First-principles data

Task: estimate the a search for hops corrected in HSE06 (with a learned potential, which alone relaxed some or all structures) result for Ba2CeMnO5 in No. 36 (ion: O, by: vacancy, directions: 1) (remark: here with no correction for the supercell's size).
Answer: HSE06 migration energy for vacancy-mediated O diffusion along the most favorable pathway 1.03 eV

Task: estimate the a search for hops corrected in HSE06 (with a learned potential, which alone relaxed some or all structures) result for barium nickel tantalate in No. 164 (ion: O, by: vacancy, directions: 1).
Answer: HSE06 migration energy for vacancy-mediated O diffusion along the most favorable pathway 0.73 eV

Task: estimate the HSE06 (on a learned potential's structures, which DFT didn't relax again where its forces were small, with any size correction from that potential's own relaxations, and in HSE06's lattice) result for tristrontium aluminate in No. 139 (remark: here with no correction for the supercell's size).
Answer: HSE06 migration energy for vacancy-mediated O diffusion along the most favorable pathway 0.06 eV

Q: What does HSE06 (on a learned potential's structures, which DFT didn't relax again where its forces were small, with any size correction from that potential's own relaxations, and in HSE06's lattice) give for BaSr3Ti4O12 in No. 123 (remark: here with no correction for the supercell's size)?
A: The HSE06 migration energy for vacancy-mediated O diffusion along the most favorable pathway is 0.67 eV.